Compound  Symmetry  Functional  Result
HgSb2F12  P-1  r²SCAN+rVV10  electric field gradient V$_{zz}$ at Hg 8.25 ×10²¹ V/m²; Hg quadrupolar asymmetry parameter η$_Q$ 0.30; abs(C$_Q$) for Hg 77.2 MHz; highest nuclear quadrupole resonance frequency of mercury 39.2 MHz
Ba-Sr-Au compound Ba$_{12}$SrAu$_6$  Im$\bar{3}$  r²SCAN  electric field gradient V$_{zz}$ at Au 20.9 ×10²¹ V/m²